Within GGA-PBEsol, tetragonal LiCoSi [P4/nmm] is found to have a mass density of 3.78 g/cm³ and a density of states at the Fermi level of 0.26 per eV per atom.